Formula; Symmetry; Case; Theory; Theoretical band-gap energy [eV]
Co₄GeSi₃; R3; -2% biaxial strain in the (10-10) plane; PBEsol; 0.0
Hf₃Ti₂Te₁₀; P3̄m1; -; PBE; 0.0
WSSe; -; sheet, +1.6% biaxial strain in its plane; HSE06@PBE; 1.8
cubic lead titanate; -; -; LDA+U; 2.0